Simulation summary

formula	space group	theory	result
C₁₀H₁₉NO₆	#1	r2SCAN+rVV10	energy separation between the two highest valence bands 0.13 eV
YAg2Zn5	Immm	DFT (r2SCAN)	number of 4d electrons per yttrium atom in filled states 2.5; centre of gravity of the occupied Y 4d states with respect to the Fermi energy -2.00 eV; number of 4d electrons per silver atom in filled states 9.8; centre of gravity of the occupied Ag 4d states with respect to the Fermi energy -5.34 eV; number of 3d electrons per zinc atom in filled states 10; centre of gravity of the occupied Zn 3d states with respect to the Fermi energy -7.54 eV
ScNiF₅	#15	r2SCAN+U	electron effective mass along b 4.9 mₑ; electron effective mass me* at 13° to [101̄] 50 mₑ
C₅H₁₁NO₂	#62	r2SCAN+rVV10 shifted to the HSE06 gap	threshold energy for direct absorption of 1 per micrometer 7.19 eV; calculated energy difference ΔE (absorption onset minus band gap) 0.51 eV; threshold energy for direct absorption of 10 per micrometer 7.41 eV; α at 589 nm (direct transitions only) 0.00 per μm; ideal solar conversion efficiency of a 0.5 micron thick PV cell without phonon-assisted absorption 0.0 %